{"compound": "tetragonal YScRuAg", "space_group": "P4mm", "method": "TASK", "remark": "doubtful", "⟨v_F⟩ [10⁵ m/s]": 5.001}
{"compound": "tetragonal InSn", "space_group": "I4_1/amd", "method": "r²SCAN", "⟨v_F⟩ [10⁵ m/s]": 12.70}
{"compound": "tetragonal Sc2RuIn", "space_group": "P4/mmm", "method": "GGA-PBEsol", "remark": "doubtful", "⟨v_F⟩ [10⁵ m/s]": 5.356}
{"compound": "tetragonal InSn2", "space_group": "I4/mmm", "method": "r²SCAN", "remark": "doubtful", "⟨v_F⟩ [10⁵ m/s]": 11.22}